Computed values

Within RPBE on rescaled r2SCAN geometries, Cl migration by the interstitial mechanism in MoN (Pnma) (at rest Cl takes a site of N and pushes that atom out) (remark: not checked against measurements; the small cell strains the interstitial, raising its energy; the small cell strains the saddle, raising its energy; an unconverged hop may be higher; a lower path may have been missed) is found to have a classical migration barrier in the [010] direction (no zero-point correction) of 4.56 eV and a migration energy Em along [010] including r2SCAN ZPE of 4.55 eV.